Simulation summary

1. YCo2Ga3 (space group P6/mmm): r²SCAN magnetization M 0.00 μB per atom
2. ZnBe2Te3 (space group Cc), (101) surface: r²SCAN specific surface energy 0.39 J/m²
3. CdInAlTe4 (space group I-4): r²SCAN bulk modulus B_0 28 GPa
4. As1 Mg1 P1 Si1 (space group Cc): HSE calculated minimum direct band gap 1.83 eV
5. Ba1 H3 Pd1 (space group P6_3/mmc): r²SCAN mass of H2 liberated in step 1 per unit mass of starting material 0.68 %
6. O9 Sc2 V4 (space group P-3c1): HSE maximum on-site magnetic moment 1.50 μ_B, magnetic polarization J 0.00 T, energy of the lowest non-ferromagnetic order relative to the ferromagnetic state -7 meV per magnetic atom
7. Co5 Fe2 (space group C2/m): r²SCAN bulk modulus B_0 200 GPa
8. BaTeS3 (space group Pnma): diffusion Monte Carlo on cohesion (with LDA's fixed nodes) atomisation energy per atom calculated with diffusion QMC 3.61 eV per atom